V_O with added S near the a-La2O3/a-SiO2 interface, depth in a-La2O3 = 1.8 Å, relative to interface 1
functional: TASK
remark: one site in one model; shallow levels aren't counted; the passivant doesn't stay bonded at the defect; the defect moves or rebonds away from this site; includes a wider rearrangement of the stack; a more oxidized form may be more stable; its depth differs with its charge; a broken-symmetry spin state
stable charge state at the VBM of amorphous La2O3: 6 e
stable charge state with the Fermi level at the conduction band minimum of a-La2O3: -2 e